With PBEsol, we obtain for In4NAs2Sb [Pmm2] a formation energy of 0.05 eV/atom.

Calculations on Ga7As3PSb3 [P1] with PET-OMAD-S (machine-learned potential) yield a formation energy of -0.22 eV/atom.

With PBEsol, we obtain for ordered Mg0.75Zn0.25Te0.875Se0.125 [Imm2] a formation energy of -0.68 eV/atom.

With PBE+D3(BJ), we obtain for a sheet of BiSbSeTe2 [C2/m] (1 layer) a formation energy of -0.16 eV/atom.